{"compound": "rutile titania", "system": "Ni-on-Ti substitution (NiTi), charge -2, spin 1, about D2h symmetry, nucleus: O with 2 Ti at 1.87 Å and 1 Ni at 2.04 Å, 2.04 Å from the atom with the most spin, mean of 2 alike", "method": "DD-PBE0 on HSE06 geometries", "isotropic ¹⁷O HFCC [MHz]": -23.0, "anisotropic ¹⁷O hyperfine coupling constant b (A∥ = a + 2b) [MHz]": -2.53, "quadrupolar coupling constant χ of oxygen-17 [MHz]": -2.08, "Voronoi spin population of the atom [electrons]": 0.026}
{"compound": "Pd at the Σ17 (530)[001] STGB in bcc Mo", "system": "one solute atom per 0.87 nm²", "method": "RPBE", "remark": "the same calculation in r2SCAN missed its lab check", "lowest segregation energy, referenced to a substitutional site in bulk Mo (negative values favour segregation) [eV]": -1.11}
{"compound": "the gas-phase dissociative ionization e⁻ + ScH(tBu)2 → ScH(tBu)⁺ + tBu + 2 e⁻", "method": "PBE0-D3(BJ)//ωB97X-D3(BJ)", "remark": "not checked against measurements", "thermodynamic energy threshold E_thr at 0 K [eV]": 8.05}
{"compound": "reaction NH* + O* → OH* + N* on Al-terminated Ni2Al3(10-11)", "method": "r2SCAN+rVV10//rev-vdW-DF2", "remark": "the same calculation in rev-vdW-DF2 missed its lab check; a much lower path may exist", "Ea relative to separately adsorbed reactants [eV]": 1.92}
{"compound": "diamond cubic silicon", "system": "Au-Ga pair (AuSi–GaSi), net spin 2 μB at charge 0 and 1 μB at charge -1", "method": "HISS", "remark": "the spin is unsure; such barriers missed their lab check, and real ones can be far lower", "activation barrier for capture of an electron at charge 0, Marcus model [eV]": 0.26, "Marcus barrier for hole capture in charge state -1 [eV]": 0.65}
{"compound": "Ru diffusion along the coincidence interface of Rh(111) with Ta-terminated WC-type TaN(0001)", "system": "matched at 16:13 surface cells, rotated by 13.9°, TaN strained by 1.5% and 1.5%", "method": "RPBE", "remark": "the same calculation in r2SCAN missed its lab check; an idealized interface", "activation energy for diffusion along [-101] (including any defect formation energy) [eV]": 2.79, "activation energy for diffusion along [1-21] (including any defect formation energy) [eV]": 2.79}
{"compound": "titanium trialuminide (Al3Ti)", "space_group": "I4/mmm", "system": "unsupported nanowire of diameter 1.33 nm with its axis along [110], made, D022 structure, 48 atoms per repeat, as Al36Ti12, 300 K, current along the wire, by projection on atomic spheres", "method": "r²SCAN", "remark": "magnetic here, unlike the bulk, perhaps spuriously", "ballistic conductance projected onto the under-coordinated atoms, normalised to the total [%]": 60.0}
{"compound": "WCl5 on Si-terminated tetragonal WSi2(112) in the presence of preadsorbed tungsten (18.5 × 10¹⁴ atoms/cm²)", "system": "1.24 nm² cell", "method": "RPBE//rev-vdW-DF2", "remark": "the same calculation in rev-vdW-DF2 missed its lab check on clean surfaces; an adsorbed state may be short-lived; it may split as it lands; the layer is metastable", "Ead (negative = bound) [eV]": -6.03, "change in E_ads with respect to the pristine surface (positive = less strongly bound) [eV]": -4.71}
{"compound": "reaction SiH3CH3* → SiH2CH3* + H* on Si-terminated PtSi(011) (axes b < a < c) precovered with 4.4 PF3 per nm²", "system": "1.58 nm² cell", "method": "harmonic transition-state theory on r2SCAN+rVV10//rev-vdW-DF2", "remark": "the same calculation in rev-vdW-DF2 missed its lab check on clean surfaces' barriers; the layer rearranges into a lower form than its reference; the layer has a lower arrangement that the search missed; counts from the reactant's rearranged layer; the search may have missed a lower arrangement of the layer", "log10 of the forward rate coefficient in s⁻¹ at 200 °C": 6.3, "log10 of the forward rate coefficient in s⁻¹ at 300 °C": 7.1, "log10 of the forward rate coefficient in s⁻¹ at 400 °C": 7.6}
{"compound": "cubic yttria", "space_group": "Ia-3", "system": "Ca-Ca pair (CaY–CaY), charge -1, spin 1/2, on the Y site with 6 O at a mean 2.28 Å and the Y site with 6 O at a mean 2.28 Å, about C1 symmetry, nucleus: Y with 6 O at 2.23 to 2.32 Å, 2.32 Å from the atom with the most spin", "method": "r2SCAN on HSE06 geometries", "remark": "this charge is never the stable one; the isotropic part lacks core polarization", "A_iso(⁸⁹Y) [MHz]": 7.04, "anisotropic ⁸⁹Y hyperfine parameter b (A∥ = a + 2b) [MHz]": -0.19}
{"compound": "the reaction O2* → 2 O* on Ir(211) precovered with 1.8 CH2CHCH2 per nm²", "system": "1.09 nm² cell", "method": "rev-vdW-DF2", "remark": "this method missed its lab check on clean surfaces' barriers; no saddle was found on the path; the clean surface's value is doubtful", "change in energy of the proposed path's highest point on going from the clean to the covered surface, both measured from the gas [eV]": -0.04}
{"compound": "TaN", "space_group": "P-6m2", "system": "dissolved Zn, rich limits set by the pure elements or spontaneous vacancies, ignoring other compounds", "method": "r²SCAN", "remark": "not checked against measurements", "equilibrium interstitial diffusion activation energy Q in the Ta-rich limit, measured from its lowest-energy site [eV]": 8.42, "equilibrium interstitial diffusion activation energy Q in the N-rich limit, measured from its lowest-energy site [eV]": 11.07}